Computed values

| Compound | Symmetry | System | Functional | Result |
|---|---|---|---|---|
| orthorhombic GaHo3S6(021) | Cmc2_1, No. 36 | - | r2SCAN meta-GGA | surface energy per unit area 0.63 J/m² |
| tetragonal V5Se4 | I4/m, No. 87 | no spin | r2SCAN meta-GGA | volumetric mass density 6.20 g/cm³; crystal binding energy relative to isolated atoms 4.45 eV atom⁻¹; electronic density of states at the Fermi level N(E_F) 0.452 per eV per atom |
| orthorhombic Al2Cu9Y3(031) | Immm, No. 71 | - | r2SCAN meta-GGA | surface energy per unit area 1.49 J/m² |
| Y4Bi8Ta3WO28 | P2/m | - | r2SCAN meta-GGA | theoretical band gap E_g 0.00 eV |